Computed values

At the HSE06 level, substitutional lead on the hafnium site in m-hafnium oxide (charge -1, spin 1/2, about C1 symmetry, nucleus: O with 3 Hf at 2.12 to 2.19 Å and 1 Pb at 2.30 Å, 2.3 Å from the atom with the most spin) (remark: this charge is never the stable one) shows a ¹⁷O A_iso of -74.5 MHz, an A_dip(¹⁷O) (A∥ = A_iso + 2A_dip) of -16.6 MHz, a C_Q(¹⁷O) of -1.05 MHz, a quadrupolar asymmetry parameter η_Q of 0.19, an atomic spin population (Voronoi partitioning) of 0.106 electrons and a spin-up minus spin-down s occupation in the atom's PAW sphere of 0.009 electrons.
At the r²SCAN+rVV10 level, the band of the Si-O stretch of OH bonded to Si (mixed with the bend of OH bonded to Si; motion of the slab's own bonds; 5 modes per cell) at the reacting site after the step Ta-O-H* + HfCl4 → Ta-O-HfCl3* + HCl (earlier: TaCl5 binds at O-H and loses Cl as HCl, then H2O replaces the grafted group's Cl with OH, releasing HCl (four times)) on α-cristobalite SiO2(101) with 4.9 single silanols per nm² (1.6 nm² cell) (remark: the product may have lower forms) shows an avg. bond length (stretching bonds) of 1.620 Å, a k_∥ (Cartesian, interatomic, along the bond) of 27.9 eV/Å² and a contribution of the assigned motion to the band of 56 %.
At the DD-r²SCAN level, Ge on Al's site next to La on Al's site in alpha-Al2O3 in R-3c (in its lowest form at each charge) (remark: its two charges lie on unlike sites or axes; not checked against measurements) shows a transition level (+1/-1) above E_v of 7.07 eV, a linear pressure coefficient of ε(+1/-1) − E_VBM of 31 meV/GPa and a rate of change with pressure of E_C − E_T for the (+1/-1) level of 20 meV/GPa.
According to HSE06, Hf on Y's site next to Hf on Y's site in cubic Y2O3 in Ia-3 (charge -1, spin 1/2, on the Y site with 6 O at a mean 2.28 Å and the Y site with 6 O at a mean 2.28 Å, about C1 symmetry, nucleus: Y with 6 O at 2.27 to 2.39 Å, with the most spin) has an atomic spin population (Voronoi partitioning) of 0.171 electrons, a spin-up minus spin-down s occupation in the atom's PAW sphere of 0.008 electrons, a p-orbital spin population in the atom's PAW sphere of 0.028 electrons, a N_d↑ − N_d↓ in the atom's PAW sphere of 0.075 electrons and a f component of the site's PAW-sphere spin magnetisation of 0.004 electrons.
According to r²SCAN+rVV10, the etch step (*Si)(*SiF)SiF2 + H(g) → (*SiF)SiHF2 + *Si• (H• breaking the Si-Si back bond; once the site has reacted with 1 F2) on fluorine-terminated silicon (110) with one Si-F bond per top-layer atom (periodic slab with a lateral area of 1.25 nm²) (remark: not checked against measurements) has an energy change on forming the product from the separated reactants of -1.92 eV.
At the rev-vdW-DF2 on r²SCAN+rVV10 geometries level, the reaction Si-O + CH3OH → Si-OCH3 + H-O of one molecule with one Si-O bond in amorphous phase of HfSiO4 (site-averaged over 3 representative bonds) (remark: barely checked against measurements; a learned potential made the glass; probably about 0.2 eV too low, to judge by coupled cluster on molecules; the search is unsure in glasses with a metal; at some sites the attacked bond doesn't fully break; at some sites a higher saddle may lie on the way; at some sites it includes the molecule's move from another atom, where it may react more easily) shows an E_act with respect to the molecule's most favorable state next to the bond of 1.51 eV.
At the PBEsol (partly with r²SCAN force constants) + T-matrix and Boltzmann transport level, substitutional manganese on the indium site in indium gallium zinc oxide in R3m (orientationally averaged, ordered configuration, 1×10²⁰ cm⁻³ defects in the +1 charge state with 3 unpaired electrons each, without scattering by free carriers) (remark: the same calculation in r2SCAN missed its lab check on dopants that give free carriers; the defect's scattering is probably a little low; leaves out scattering by the defect's spin or reorientation; the change in the bonds probably reaches beyond the atoms calculated; the real, disordered material conducts heat much less well) shows a phonon heat conductivity at a temperature of 200 K of 33.7 W/m-K, a phonon heat conductivity at a temperature of 400 K of 14.6 W/m-K and a phonon heat conductivity at a temperature of 600 K of 9.43 W/m-K.
According to rev-vdW-DF2, CH2CH2OH adsorbed on Ir(111) already carrying 7.8 Cl adatoms per square nanometre (simulation cell of 1.03 nm² in the surface plane) (remark: the layer rearranges into a higher form than its reference, and a lower one may exist; the search may have missed a lower arrangement of the layer) has a shortest C–Ir bond length between adsorbate and surface of 2.12 Å, a shortest O–Ir bond length between adsorbate and surface of 2.15 Å, a r_max(C–H), adsorbate-internal bonds of 1.11 Å, an internal C-C bond length of the adsorbate of 1.49 Å, a d(C–O) in the adsorbate of 1.46 Å and a d(O–H) in the adsorbate of 1.00 Å.